Task: estimate the r2SCAN result for Mg3Ni2O6 [I4/mmm].
Answer: magnetic moment 0.18 Bohr magnetons per atom